We ran DFT (LDA) on MgScGe2 (space group #123) and found that its average volume per atom is 17.4 A^3/atom.
We ran DFT-PBEsol on Sc4Nb4Sn3Ge (space group I4mm) and found that its average volume per atom is 20.4 A^3/atom.
We ran DFT-PBEsol on SrAsH (space group #11) ((010) in-plane biaxial strain of +1.6%) and found that its average volume per atom is 21.9 A^3/atom.
We ran DFT-PBEsol on Mg5ZnO6 (space group R32) and found that its average volume per atom is 11.1 A^3/atom.